Calculated properties

With rev-vdW-DF2, we obtain for MoO2(acac)2 adsorbed on Mo(110) precovered with 4.6 H per nm² (1.75 nm² cell, acac: acetylacetonate) (remark: an adsorbed state may be short-lived) a minimum Mo-Mo bond length between adsorbate and surface of 2.57 Å, a shortest C–Mo bond length between adsorbate and surface of 2.27 Å, a shortest H–Mo bond length between adsorbate and surface of 2.17 Å, a shortest O–Mo bond length between adsorbate and surface of 2.04 Å, a r_max(C–C), adsorbate-internal bonds of 1.53 Å and a longest Mo–O bond in the adsorbed species of 2.19 Å.
Calculations on Mo(NH3)Br4 adsorbed on the Mo/N-terminated (001) surface of β-Mo2N with rev-vdW-DF2 yield a minimum Mo-Mo bond length between adsorbate and surface of 2.92 Å, a shortest Br–Mo bond length between adsorbate and surface of 2.61 Å, a longest Mo–Br bond in the adsorbed species of 2.64 Å, a molybdenum–nitrogen bond length in the adsorbate of 2.28 Å and a nitrogen–hydrogen bond length in the adsorbate of 1.02 Å.